DFT results

With r2SCAN, we obtain for AlBa<sub>2</sub>O<sub>6</sub>Ta (Fm-3m, #225) an rms vibrational amplitude of barium along a single axis at T = 298 K of 0.065 angstrom, an rms vibrational amplitude of aluminum along a single axis at T = 298 K of 0.064 angstrom, an rms vibrational amplitude of tantalum along a single axis at T = 298 K of 0.050 angstrom and an rms vibrational amplitude of oxygen along a single axis at T = 298 K of 0.070 angstrom. Calculations on X1-Lu<sub>2</sub>O<sub>5</sub>Si with r2SCAN yield an rms vibrational amplitude of lutetium along a single axis at T = 298 K of 0.065 angstrom, an rms vibrational amplitude of silicon along a single axis at T = 298 K of 0.061 angstrom and an rms vibrational amplitude of oxygen along a single axis at T = 298 K of 0.079 angstrom. Calculations on Mn<sub>2</sub>O<sub>6</sub>Ti (P-31m, #162) with r2SCAN+U yield an rms vibrational amplitude of manganese along a single axis at T = 298 K of 0.050 angstrom, an rms vibrational amplitude of titanium along a single axis at T = 298 K of 0.060 angstrom and an rms vibrational amplitude of oxygen along a single axis at T = 298 K of 0.063 angstrom. With r2SCAN+rVV10, we obtain for Ba<sub>7</sub>Br<sub>2</sub>Cl<sub>12</sub> (P-6, #174) an rms vibrational amplitude of barium along a single axis at T = 298 K of 0.126 angstrom, an rms vibrational amplitude of bromine along a single axis at T = 298 K of 0.190 angstrom and an rms vibrational amplitude of chlorine along a single axis at T = 298 K of 0.132 angstrom. Calculations on FeUO4 (Pca21) with r2SCAN+U yield an rms vibrational amplitude of iron along a single axis at T = 298 K of 0.079 angstrom, an rms vibrational amplitude of uranium along a single axis at T = 298 K of 0.060 angstrom and an rms vibrational amplitude of oxygen along a single axis at T = 298 K of 0.090 angstrom. With r2SCAN+rVV10, we obtain for ScSb3Te6 (R-3m) an rms vibrational amplitude of scandium along a single axis at T = 298 K of 0.110 angstrom, an rms vibrational amplitude of antimony along a single axis at T = 298 K of 0.124 angstrom and an rms vibrational amplitude of tellurium along a single axis at T = 298 K of 0.110 angstrom. With r2SCAN, we obtain for Bi<sub>2</sub>O<sub>5</sub>Si (Cmc2<sub>1</sub>, #36) an rms vibrational amplitude of bismuth along a single axis at T = 298 K of 0.086 angstrom, an rms vibrational amplitude of silicon along a single axis at T = 298 K of 0.069 angstrom and an rms vibrational amplitude of oxygen along a single axis at T = 298 K of 0.100 angstrom. Calculations on Ba<sub>3</sub>OS<sub>2</sub> (P-3m1, #164) with r2SCAN+rVV10 yield an rms vibrational amplitude of barium along a single axis at T = 298 K of 0.106 angstrom, an rms vibrational amplitude of oxygen along a single axis at T = 298 K of 0.152 angstrom and an rms vibrational amplitude of sulfur along a single axis at T = 298 K of 0.105 angstrom. With r2SCAN, we obtain for half-Heusler MgNiSb (F-43m) an rms vibrational amplitude of magnesium along a single axis at T = 298 K of 0.091 angstrom, an rms vibrational amplitude of nickel along a single axis at T = 298 K of 0.082 angstrom and an rms vibrational amplitude of antimony along a single axis at T = 298 K of 0.073 angstrom. With r2SCAN, we obtain for B<sub>2</sub>CS (I-42d, #122) an rms vibrational amplitude of boron along a single axis at T = 298 K of 0.057 angstrom, an rms vibrational amplitude of carbon along a single axis at T = 298 K of 0.052 angstrom and an rms vibrational amplitude of sulfur along a single axis at T = 298 K of 0.047 angstrom. Calculations on K2PdH4 (I4/mmm) with r2SCAN yield an rms vibrational amplitude of potassium along a single axis at T = 298 K of 0.165 angstrom, an rms vibrational amplitude of palladium along a single axis at T = 298 K of 0.137 angstrom and an rms vibrational amplitude of hydrogen along a single axis at T = 298 K of 0.208 angstrom. Calculations on BGe<sub>3</sub>Nb<sub>5</sub> (P6<sub>3</sub>/mcm, #193) with r2SCAN yield an rms vibrational amplitude of niobium along a single axis at T = 298 K of 0.058 angstrom, an rms vibrational amplitude of germanium along a single axis at T = 298 K of 0.063 angstrom and an rms vibrational amplitude of boron along a single axis at T = 298 K of 0.073 angstrom. With r2SCAN, we obtain for Ba<sub>7</sub>Nb<sub>4</sub>O<sub>21</sub>Ti<sub>2</sub> (R-3m, #166) an rms vibrational amplitude of barium along a single axis at T = 298 K of 0.081 angstrom, an rms vibrational amplitude of titanium along a single axis at T = 298 K of 0.066 angstrom, an rms vibrational amplitude of niobium along a single axis at T = 298 K of 0.063 angstrom and an rms vibrational amplitude of oxygen along a single axis at T = 298 K of 0.089 angstrom. With r2SCAN, we obtain for CsMg<sub>2</sub>Pb<sub>2</sub>Rb<sub>3</sub> (Pm, #6) an rms vibrational amplitude of cesium along a single axis at T = 298 K of 0.213 angstrom, an rms vibrational amplitude of rubidium along a single axis at T = 298 K of 0.226 angstrom, an rms vibrational amplitude of magnesium along a single axis at T = 298 K of 0.188 angstrom and an rms vibrational amplitude of lead along a single axis at T = 298 K of 0.191 angstrom. Calculations on GeO<sub>8</sub>SrV<sub>2</sub> (C2/c, #15) with r2SCAN yield an rms vibrational amplitude of strontium along a single axis at T = 298 K of 0.097 angstrom, an rms vibrational amplitude of germanium along a single axis at T = 298 K of 0.071 angstrom, an rms vibrational amplitude of vanadium along a single axis at T = 298 K of 0.074 angstrom and an rms vibrational amplitude of oxygen along a single axis at T = 298 K of 0.098 angstrom. With r2SCAN, we obtain for Al<sub>2</sub>Ba<sub>3</sub>Si<sub>2</sub> (Immm, #71) an rms vibrational amplitude of barium along a single axis at T = 298 K of 0.110 angstrom, an rms vibrational amplitude of aluminum along a single axis at T = 298 K of 0.104 angstrom and an rms vibrational amplitude of silicon along a single axis at T = 298 K of 0.107 angstrom. With r2SCAN, we obtain for CaSnZn (P6<sub>3</sub>mc, #186) an rms vibrational amplitude of calcium along a single axis at T = 298 K of 0.101 angstrom, an rms vibrational amplitude of zinc along a single axis at T = 298 K of 0.111 angstrom and an rms vibrational amplitude of tin along a single axis at T = 298 K of 0.089 angstrom. With r2SCAN, we obtain for BaO<sub>3</sub>Ta (Pm-3m, #221) an rms vibrational amplitude of barium along a single axis at T = 298 K of 0.074 angstrom, an rms vibrational amplitude of tantalum along a single axis at T = 298 K of 0.048 angstrom and an rms vibrational amplitude of oxygen along a single axis at T = 298 K of 0.072 angstrom. With r2SCAN, we obtain for FeHf<sub>2</sub>PtSb<sub>2</sub> (I-42d, #122) an rms vibrational amplitude of hafnium along a single axis at T = 298 K of 0.062 angstrom, an rms vibrational amplitude of iron along a single axis at T = 298 K of 0.062 angstrom, an rms vibrational amplitude of platinum along a single axis at T = 298 K of 0.062 angstrom and an rms vibrational amplitude of antimony along a single axis at T = 298 K of 0.063 angstrom. Calculations on Cu<sub>2</sub>HgSSe<sub>3</sub>Sn (Cm, #8) with r2SCAN yield an rms vibrational amplitude of copper along a single axis at T = 298 K of 0.143 angstrom, an rms vibrational amplitude of mercury along a single axis at T = 298 K of 0.156 angstrom, an rms vibrational amplitude of tin along a single axis at T = 298 K of 0.106 angstrom, an rms vibrational amplitude of selenium along a single axis at T = 298 K of 0.112 angstrom and an rms vibrational amplitude of sulfur along a single axis at T = 298 K of 0.112 angstrom. Calculations on Al<sub>8</sub>Fe<sub>4</sub>La (I4/mmm, #139) with r2SCAN yield an rms vibrational amplitude of lanthanum along a single axis at T = 298 K of 0.068 angstrom, an rms vibrational amplitude of iron along a single axis at T = 298 K of 0.066 angstrom and an rms vibrational amplitude of aluminum along a single axis at T = 298 K of 0.078 angstrom. Calculations on B<sub>2</sub>MgO<sub>7</sub>U (Pbcm, #57) with r2SCAN yield an rms vibrational amplitude of magnesium along a single axis at T = 298 K of 0.081 angstrom, an rms vibrational amplitude of uranium along a single axis at T = 298 K of 0.072 angstrom, an rms vibrational amplitude of boron along a single axis at T = 298 K of 0.092 angstrom and an rms vibrational amplitude of oxygen along a single axis at T = 298 K of 0.112 angstrom. With r2SCAN, we obtain for MgO<sub>6</sub>V<sub>2</sub> (C2/m, #12) an rms vibrational amplitude of magnesium along a single axis at T = 298 K of 0.096 angstrom, an rms vibrational amplitude of vanadium along a single axis at T = 298 K of 0.075 angstrom and an rms vibrational amplitude of oxygen along a single axis at T = 298 K of 0.106 angstrom. Calculations on AlO<sub>6</sub>ScW (P-31c, #163) with r2SCAN yield an rms vibrational amplitude of scandium along a single axis at T = 298 K of 0.072 angstrom, an rms vibrational amplitude of aluminum along a single axis at T = 298 K of 0.065 angstrom, an rms vibrational amplitude of tungsten along a single axis at T = 298 K of 0.057 angstrom and an rms vibrational amplitude of oxygen along a single axis at T = 298 K of 0.069 angstrom.